First-principles data

We ran r2SCAN with semicore states on a Zn atom (bonded to 4 O at 1.91 to 2.05 Å) in underdense amorphous InGaZnO4 of density 5.53 g/cm³ (undefected host, quenched structure no. 7) (remark: such values missed their lab check; a learned potential made the glass) and found that its nuclear quadrupole coupling constant C_Q of ⁶⁷Zn is 21.2 MHz.